Simulation summary

When the Y-Au-Ga compound Y₂Au₃Ga₆ (P6̄2m) is calculated with r²SCAN, the resistivity–mean free path product along the worst axis is 31.6 ×10⁻¹⁶ Ω m².